{"formula": "tetragonal V5RuGe2", "sg": "P-4m2", "xc": "HISS", "average DOS within approximately ±0.4 eV of the Fermi level [states/eV per atom]": 0.376}
{"formula": "Ti5Mn4Cu", "sg": "P4/mmm", "xc": "PET-OMat-S (machine-learned potential)", "second-order elastic constant C44 [GPa]": 35.22, "ν_VRH": 0.361, "longitudinal wave speed cL in a polycrystal [km/s]": 5.697, "S-wave velocity of the polycrystalline material [km/s]": 2.659, "Debye temperature from elastic constants [K]": 373.9}